| Crystal | Space group | System | Functional | Remark | Result |
|---|---|---|---|---|---|
| amorphous ternary oxide containing indium and zinc in a mole ratio of 1 to 1 | - | Zn atom (bonded to 5 O; 3.81 Å from the defect) at an O vacancy holding one H (charge +1; as H on metal; the missing O was bonded to 3 In and 1 Zn; nearest metals Zn at 1.9 Å, In at 2.2 Å, In at 2.6 Å, In at 2.7 Å and Zn at 2.7 Å) | LAK on r²SCAN geometries | such values missed their lab check; a learned potential made the glass | C_Q (e²qQ/h) of ⁶⁷Zn 18.2 MHz |
| a-HfO2 with a surface OH coverage of 6.7 per nm² | - | reaction O-H* + HfCp(NMe2)3 → O-Hf(C5H5)(NMe2)2* + HNMe2 (HfCp(NMe2)3 = (cyclopentadienyl)tris(dimethylamido)hafnium) at a full inhibitor layer of aniline (bound by aniline + OH* → C6H6N* + H2O; 4.2 per nm²), less one molecule per cell,, supercell area of 1.19 nm² | optB88-vdW//r²SCAN+rVV10 | not checked against measurements; a surface atom is drawn up, over an unknown barrier; one patch of a glass that a learned potential made | energy of the adsorbed products relative to the separated reactants -0.20 eV; overall reaction energy, separated reactants to separated products -0.04 eV |
| (0001) face of beta-Si3N4 covered with 6.0 OH and 6.0 NH per nm² | - | ordered monolayer of the silanetriol C12H28O3Si (O-H* + R-Si(OH)3 → O-Si(OH)2R* + H2O, R = dodecyl), molecular coverage 4 nm⁻², 2 per periodic cell | r²SCAN+rVV10 on rev-vdW-DF2 geometries | this kind of calculation missed its lab check; such changes were mostly too negative; the silanes aren't cross-linked | coating-induced work function change Δφ from the vacuum level shift under flat-band conditions -1.63 eV |
| α-cristobalite SiO2(101) surface with 4.9 single silanol groups per nm² | - | C atom (in a molecule with no bond to the surface; bonded to O and 2 C) of intact adsorbed acetone, surface concentration Γ = 0.61 nm⁻² | PBEsol ΔSCF on r²SCAN+rVV10 geometries | its lab check passed, but had no case like this; less sure, as electrons probably drifted into a level that the hole pulls down | C 1s core-electron binding energy (CEBE) from the adsorbate-free substrate's vacuum level on a scale anchored to one measured line 294.03 eV |
| NiAl | Pm-3m | free-standing 0.74 nm thick (111) film, 9 atomic layers, both faces Al-terminated, with 7.1 F atoms/nm² adsorbed in an ordered layer on the top face, 300 K, current along [10-1], by projection on atomic spheres | r2SCAN | - | relative contribution of adsorbed fluorine to the ballistic conductance 1.0 %; relative contribution of atomic layer 1 from the top (aluminum) to the ballistic conductance 1.9 %; relative contribution of atomic layer 2 from the top (nickel) to the ballistic conductance 18.5 %; relative contribution of atomic layer 3 from the top (aluminum) to the ballistic conductance 2.3 %; relative contribution of atomic layer 4 from the top (nickel) to the ballistic conductance 22.9 %; relative contribution of atomic layer 5 from the top (aluminum) to the ballistic conductance 1.8 % |
| TiO2 in the rutile structure with Hf occupying 1 of the Ti sites in 8 formula units | - | (110) film clamped to the lattice of SnO2, space group P1, the ideal rutile cell's axes a ≤ b, single domain at 0 K and fixed strain | PBEsol | the same calculation in r2SCAN+rVV10 missed its lab check; functionals give different space groups; for one orientation of the dopants; seems to include a switch that may be irreversible; the cell is polar, so this may be a frozen ferroelectric's response; undoped rutile TiO2 comes out much too soft | through-thickness large-signal dielectric constant κ for a ±1 MV/cm field swing 87.7; induced OOP polarization at 1 MV/cm (dielectrically stiffer sense) 5.77 μC/cm2; electrostatic energy density stored at 1 MV/cm in the dielectrically stiffer direction along the film normal 2.84 J/cm³ |
| the gas-phase dissociative ionization e⁻ + ReO3Br → ReO2Br⁺ + O + 2 e⁻ | - | - | B2GP-PLYP-D3(BJ)//ωB97X-D3(BJ) | not checked against measurements | thermochemical threshold at 0 K 15.68 eV |
| aqueous cleavage of the Si-Si bond of SiH(OSiH3)2-SiH3 (a cluster model of silicon's native oxide) by HF | - | 3 additional explicit H₂O, etchant at 1 mol L⁻¹, alternative pathway (associative) rather than the lowest found | ωB97M-V/C-PCM//B3LYP-D4 | this method missed its lab check | Gibbs free energy of activation ΔG‡ at 25 °C for the greatest climb from the reactants or any previously reached minimum 103.7 kJ mol⁻¹ |
| amorphous In-Ga-Zn oxide (In:Ga:Zn = 3:1:2) | - | H atom (of a hydroxyl; nearest O at 0.980 and 2.00 Å; its O has Zn at 1.94 Å (which has 4 O), In at 2.23 Å (6 O), Ga at 2.33 Å (5 O)) at interstitial H (charge -1; as a hydroxyl; nearest metals Zn at 2.5 Å, Ga at 2.9 Å, In at 2.9 Å, Ga at 2.9 Å and In at 3.0 Å) | r2SCAN | such values missed their lab check, which had only other elements; a learned potential made the glass; it may ionize in a larger cell; metals trap two of the electrons, and in HSE06 such forms are almost never as stable as charge +1 | ²H NMR quadrupolar coupling parameter C_Q 0.252 MHz; EFG asymmetry parameter η 0.01 |
| α-Al2O3 | R-3c | interstitial N, charge -1, C1 symmetry, local vibrational mode: the highest of 2, mainly a stretch of O-N | PBEsol at r²SCAN's lattice | its lab check passed, but had no case like this | harmonic wavenumber ν̃ 1003 cm-1 |
| LiAl | Fd-3m | Al vacancy | r2SCAN | a host atom left its site as it relaxed | defect relaxation volume (256-site supercell) -4.9 Å^3; distance from the vacancy to the nearest Li atom 1.97 Å |
| chain-C6 adsorbed on Al-terminated γ-TiAl(110) | - | chain-C6: a chain of bare carbon atoms | RPBE//rev-vdW-DF2 | the same calculation in rev-vdW-DF2 missed its lab check | ΔEf [CH4(g)/H2(g) reference] 9.89 eV |
| gaseous NF2 | - | name: nitrogen difluoride | ωB97M-V//ωB97X-D3(BJ) | - | N 2p character of the orbital vacated on vertical ionization 67 %; F 2p character of the orbital vacated on vertical ionization 32 %; hole-orbital RMS radius (vertical ionisation) 1.1 Å |
| the reaction EtCpH* → (EtCp)* + H* on Si-terminated NiSi2(111) | - | EtCpH: 1-ethylcyclopentadiene | r²SCAN+rVV10//rev-vdW-DF2 | not checked against measurements | ΔE of reaction with adsorbates at infinite separation 0.17 eV |
| freestanding (10-10)-oriented film of wurtzite GaN (P63mc, 6 cation layers thick) | - | 2×1 supercell, 5 H2O adsorbed on each surface per 33 Å² cell | r²SCAN+rVV10 | this method missed its lab check | surface energy per unit area (mean of both faces, relative to the crystal and free H2O at 0 K) -1.57 J/m^2; E_ads per H2O on the clean slab (negative if exothermic) -1.511 eV |
| Sc-substituted wurtzite AlN (27.1% cation-site substitution) | - | (0001) epitaxial film, -1% biaxial strain, alloy modeled by one Al35Sc13N48 SQS | r2SCAN | the same calculation in r2SCAN+rVV10 missed its lab check | ε∞ perpendicular to c 4.80; ε∞,∥ 5.01 |
| gas-phase dissociative electron attachment e⁻ + Ta(NEt)F3 → TaF3 + NEt⁻ | - | - | PBE0-D3(BJ)//ωB97X-D3(BJ) | not checked against measurements | thermochemical threshold at 0 K 5.60 eV |
| reaction AlH(Me-amd)* → Al(Me-amd)* + H* on Al/Co-terminated CoAl(110) | - | Me-amd: N,N'-dimethylacetamidinate | harmonic transition-state theory on optB88-vdW//rev-vdW-DF2 | the same calculation in rev-vdW-DF2 missed its lab check on barriers | log10 of the backward rate constant in site⁻¹ s⁻¹ at 300 °C and unit coverages 12.4 |
| [010] symmetric tilt grain boundary with (104) boundary plane in C11b WSi2 | - | - | PBEsol | not checked against measurements | GBE (grain boundary energy) 1.838 J/m^2 |
| thermal ALD of IrAl on Al/Ir-terminated IrAl(110) from Ir(Me-amd)(CO)2, then Al(CH3)3 | - | doses: 10 Pa for 2 s then 100 Pa for 10 s, with 5 s purges, Me-amd: N,N'-dimethylacetamidinate | a mean-field microkinetic model on optB88-vdW//rev-vdW-DF2 (worse than guessing on published processes) | this model missed its lab check; growth from the precursor alone may be false; the precursor already loosens a ligand as it lands; the model has no sink for the precursor's carbon, so any that stays limits growth; unlimited, CVD-like growth from an endless supply of gas, off the film's composition, with solid C favoured | net GPC (Al, 200 °C) 0.00 atoms/nm²; net GPC (Ir, 200 °C) 20 atoms/nm²; net GPC (Al, 300 °C) 1.4 atoms/nm²; net GPC (Ir, 300 °C) 160 atoms/nm² |
| uncovered (111) face of copper | - | surface Cu atom (bonded to 12 Cu; 2.0 Å below the surface's top heavy atom; one of 16 alike) | RPBE ΔSCF on r²SCAN+rVV10 geometries | - | Cu 2p3/2 BE (vs. EF, one-point calibration to experiment) 932.78 eV; ΔBE(Cu 2p3/2) vs. the substrate peak -0.03 eV |
| bare silicon (001) surface with a 2×1 reconstruction | - | band of the antisymmetric Si-Cl stretch of Cl bonded to Si (one mode per cell) at the reacting site after the step SiH2Cl2(g) → SiHCl2* + H* (at the two atoms of one dimer (bare Si and bare Si)), simulation cell of 2.4 nm² | r²SCAN+rVV10 | the product may have lower forms | mean length of the bonds involved in the stretch 2.052 Å; k∥ (Cartesian, interatomic, along the bond) 14.7 eV/Å² |
| fluorinated monoclinic ZrO2(-111), with 18.0 F per nm² | - | reaction Zr(C2H5)2* + F* + Zn(C2H5)2(g) → Zr(C2H5)3* + ZnF(C2H5)(g) at a top Zr atom (originally bonded to already come out onto the surface, 6.4 Å from its site, and has 6 F), in a rebuilt form of the surface, 1.33 nm² cell | rev-vdW-DF2//r²SCAN+rVV10 | not checked against measurements; includes a rearrangement of the surface; the surface has many rebuilt forms, and lower ones may exist; the surface is metastable, as it has a lower form | reaction energy of the ligand's uptake 1.37 eV |
| pre-reaction complex of the gas-phase insertion MoCl5 + SiF2 → Mo(SiClF2)Cl4 | - | in the doublet electronic state | PW6B95-D3(BJ)//ωB97X-D3(BJ) | not checked against measurements | H − H(separated reactants) at 298 K -31.2 kJ mol⁻¹ |